Q: What does LDA give for a substitutional Pd impurity in α-tin (1 out of 32)?
A: The density of states within about 0.4 eV of the Fermi level is 0.263 states/eV per atom.

Q: What does PBEsol give for Co at the Ni position (9-fold site) in Hf2TiPt2Ni2As4 (Pm) (1 out of 6)?
A: The density of states within about 0.4 eV of the Fermi level is 0.361 states/eV per atom.